First-principles data

With r2SCAN+rVV10, we obtain for a gain peak (mostly the C-H stretch of CH3 bonded to C; the lower in wavenumber of 2 such) in the infrared difference spectrum (after less before, reacting groups only, field normal to the surface, 20 cm-1 line width) of the step AlMe2(OiPr) → AlMe(OiPr)* + Me* on bare Ru(0001) (1.0 nm² cell) (remark: such values missed their lab check in r2SCAN+rVV10; the product may have lower forms) a harmonic frequency of 2897 cm⁻¹. Calculations on the reaction Hf-O + HCl → Hf-Cl + H-O of one molecule with one Hf-O bond in amorphous HfAl2O5 (at one 2.11 Å bond picked as typical, with the attacked Hf bonded to 7 O, and the leaving O to 2 Al and 1 Hf at angles of 100° and 101° to the bond) with r2SCAN+rVV10 (remark: this method missed its lab check on reaction energies; a learned potential made the glass; other bonds change too; the search is unsure in glasses with a metal; the molecule falls apart with no barrier; the attacked bond doesn't fully break) yield a ΔEr with respect to the isolated gas molecule and the empty glass host (exothermic if < 0) of 1.79 eV. Calculations on Si on Zr's site next to Si on Zr's site in monoclinic ZrO2 [P21/c] (charge +1, spin 1/2, about C1 symmetry) with HSE06 yield a N↑ − N↓ summed over all O atoms of 1.03 electrons, a N↑ − N↓ summed over all Si atoms of -0.01 electrons and a N↑ − N↓ summed over all Zr atoms of -0.02 electrons. With PBEsol, we obtain for the band of the Si-O stretch of OH bonded to Si (mixed with the motion of the slab's own bonds; 3 modes per cell) at the reacting site after the step Y-O-H* + HfCl4 → Y-O-HfCl3* + HCl (earlier: YCp3 binds at O-H and loses Cp as CpH, then H2O replaces the grafted group's Cp with OH, releasing CpH (twice)) on OH-terminated α-cristobalite SiO₂(101) with 4.9 single Si-OH groups per nm² (1.6 nm² surface cell) (remark: not checked against measurements; another conformer than in r2SCAN+rVV10; one OH had gained or lost an atom beforehand, which the equation doesn't show; the product may have lower forms) a surface-normal component of the infrared intensity per cell of 310 km/mol.